1. monoclinic Th2NAsO (space group P2/m): HSE06 hybrid DFT ΔE relative to the P3m1 configuration -0.350 meV/atom
2. cubic Ba2SrRhSe6 (space group Fm-3m): r2SCAN meta-GGA magnetic moment per atom 0.2 Bohr magnetons per atom
3. rhombohedral Au5Sn (space group R32), +4.5% shear strain between [0001] and [1-100]: MS-PBEl reflectance R at λ = 589 nm 69.30 %, n(589 nm) 1.804, k (589 nm) 3.955, n(193 nm) 1.612, k (193 nm) 1.731
4. tetragonal FePt3Zn2 (space group P4/mmm): DFT (PBEsol) formation energy from the elements -0.4 eV atom⁻¹
5. tetragonal ScTiFe2 (space group P4/mmm): r2SCAN meta-GGA (remark: doubtful) formation energy from the elements -0.1 eV atom⁻¹
6. USn3 (space group P4/mmm), +1.5% biaxial strain in the (110) plane: DFT (PBEsol) ε_⊥ (normal to the (110) plane) -0.884 %
7. rhombohedral CuAuSn6 (space group R-3): HSE06 hybrid DFT computed energy band gap 0.0 eV
8. NbW5Mo (space group Fmm2), +0.75% biaxial strain in the (001) plane: DFT (PBEsol) DOS within ~0.2 eV of E_F 0.428 states/eV per atom, E_strain 2.743 meV/atom, mean biaxial stress (tension positive) 3.648 GPa
9. monoclinic Sr2CaMgCu4Sb4 (space group C2/m): BEEF-vdW DOS within ~0.4 eV of E_F 0.114 states/eV per atom
10. LiMgLa2Ru2Si4 (space group C222): PET-OMat-S (machine-learned potential) Voigt–Reuss–Hill shear modulus 45.36 GPa, polycrystalline Young's modulus (Hill) 117.4 GPa, Poisson's ratio (Hill) 0.294, longitudinal sound speed in the polycrystalline material 5.271 km s⁻¹, transverse wave speed c_T in a polycrystalline solid 2.845 km s⁻¹, θ_D from the mean sound velocity 357.6 K
11. trigonal ReMo2Se4Te2 (space group P3m1): r2SCAN+rVV10 DOS within ~0.2 eV of E_F 0.251 states/eV per atom, near-E_F spin polarization 64.89 %
12. Rb2KAg3Sb2 (space group R-3m): HSE06 hybrid DFT (remark: doubtful: it includes the strain energy of another functional's geometry) formation energy from the elements -0.4 eV atom⁻¹
13. cubic Cs2NaNF6 (space group Fm-3m): r2SCAN+D3(BJ) formation energy from the elements -1.7 eV atom⁻¹
14. CuV2O6 (space group Amm2): r2SCAN meta-GGA (remark: doubtful) average electron effective mass 4.82 m_e
15. monoclinic Ba2Pd2SeS3 (space group C2): DFT (PBEsol) formation energy from the elements -1.3 eV atom⁻¹
16. rhombohedral MgCdC2N4 (space group R-3m): RPA@r2SCAN (remark: doubtful: it includes the strain energy of another functional's geometry) formation energy from the elements -0.3 eV atom⁻¹